With DFT-LDA, we obtain for an atomically thin sheet of 1T-NbTe2 (2 layers) an electron work function of 4.86 eV.
With MS1, we obtain for monoclinic Mg2Au9 (0 0 1) (#12) (18.7 Å film) an electron work function of 4.88 eV.
Calculations on tetragonal LaRh2Si2 (1 0 0) (#139) (6.1 Å film) with r²SCAN yield an electron work function of 3.93 eV.
With GGA-PBEsol, we obtain for the (11-20) surface of RuCo2Ag (P3m1) (6.6 Å film) an electron work function of 4.52 eV.